r2SCAN+U+rVV10 run on KLiMnI4 (space group I-4, no. 82) finished: mean K Bader volume = 22.9 Å³, mean Li Bader volume = 4.0 Å³, mean Mn Bader volume = 17.8 Å³, mean I Bader volume = 54.9 Å³
r2SCAN run on YMnGa2 (space group Cmcm, no. 63) finished: mean Y Bader volume = 16.0 Å³, mean Mn Bader volume = 16.3 Å³, mean Ga Bader volume = 21.3 Å³
r2SCAN+rVV10 run on La3SnN (space group P6_3/mmc, no. 194) finished: mean La Bader volume = 24.7 Å³, mean Sn Bader volume = 44.6 Å³, mean N Bader volume = 13.9 Å³
r2SCAN run on Rb2Mo3O9(SeO3) (space group P6_3, no. 173) finished: mean Rb Bader volume = 28.2 Å³, mean Mo Bader volume = 8.9 Å³, mean Se Bader volume = 13.8 Å³, mean O Bader volume = 15.1 Å³
r2SCAN run on Pd4SnAs (space group Pnma, no. 62) finished: mean Pd Bader volume = 16.6 Å³, mean Sn Bader volume = 16.1 Å³, mean As Bader volume = 14.8 Å³
r2SCAN run on SrCd2Ge2 (space group I4/mmm) finished: mean Sr Bader volume = 20.5 Å³, mean Cd Bader volume = 22.7 Å³, mean Ge Bader volume = 26.9 Å³
r2SCAN run on CaScPdPt (space group F-43m, no. 216) finished: mean Ca Bader volume = 11.8 Å³, mean Sc Bader volume = 11.3 Å³, mean Pd Bader volume = 24.4 Å³, mean Pt Bader volume = 28.8 Å³
r2SCAN run on CoSi (space group C2/m, no. 12) finished: mean Co Bader volume = 11.1 Å³, mean Si Bader volume = 10.1 Å³